Calculated properties

GGA-PBE predicts that NiCoPd2Ge2Si2 in Pm, monoclinic has a density of states within about 0.2 eV of the Fermi level of 0.314 states/eV per atom.

GGA-PBEsol predicts that Al5GaP3As3 in P3m1, trigonal (-1% isotropic strain within the (0001) plane) has a hole mass (harmonic mean over directions) of 0.293 m_e, an energy relative to the unstrained cell of 2.360 meV/atom and a mean in-plane stress, positive in tension of -1.776 GPa.

PBE+U predicts that Al2Au6Gd3 in Im-3m, cubic has a lattice constant a of 9.906 Å.

GGA-PBEsol gives Al2LuYO6 in P-3m1, trigonal (-1.2% isotropic strain within the (0001) plane) a lattice constant a of 3.357 Å, a lattice constant c of 11.52 Å, a density of 6.114 g/cm³, a mean distance to the nearest neighbour of 1.925 Å, a shortest distance from Lu to its first shell of neighbours of 2.188 Å and a longest distance from Lu to its first shell of neighbours of 2.188 Å.

PET-OMat-S (machine-learned potential) predicts that cobalt monoaluminide (CoAl) in R-3m, rhombohedral (+0.5% isotropic strain within the (0001) plane) has an energy relative to the unstrained cell of 0.529 meV/atom and a mean in-plane stress, positive in tension of 1.330 GPa.

optB86b-vdW gives half-Heusler PdMnSb a calculated band gap of 0.00 eV.

GGA-PBEsol gives CoMnLi2P2 in P-4m2, tetragonal an energy of formation of -0.68 eV/atom.

GGA-PBEsol predicts that zinc-blende indium monophosphide in F-43m, cubic has a calculated band gap of 0.56 eV. In the lab, it shows a band gap of 1.35 eV (300 K).

HSE06@PBE predicts that a two-dimensional structure of SnBa3O4 (uniaxial ε = -1% along the shortest lattice translation) has a calculated band gap of 1.12 eV.

DFT-LDA gives SnAl in P-6m2, hexagonal (-4.5% [0001] uniaxial strain) (remark: doubtful) a mean Fermi velocity of 12.03 10⁵ m/s and an energy relative to the unstrained cell of 18.17 meV/atom.

GGA-PBEsol predicts that Ta3AgO8 in Pmmn, orthorhombic (remark: doubtful) has a hole mass (harmonic mean over directions) of 3.394 m_e.

GGA-PBEsol predicts that B2NAs in P3m1 has an energy of formation of 0.09 eV/atom.

rSCAN gives SnTiSr2O6 in P4/mmm, tetragonal (lattice fixed to that of Sr2PbSnO6) a calculated smallest direct gap of 2.264 eV.

PET-OMAD-S+D3(BJ) (machine-learned potential) predicts that Ga8N5P3 in P3m1, trigonal (+1.5% isotropic strain within the (0001) plane) has a volume of 14.2 Å³/atom.

PET-OMat-S (machine-learned potential) predicts that NiMnFe in Fmm2, orthorhombic has an energy of formation of 0.02 eV/atom.

optB88-vdW predicts that ordered LaCl1.5I1.5 in Amm2, orthorhombic (+1.5% [100] uniaxial strain) has a volume of 32.9 Å³/atom.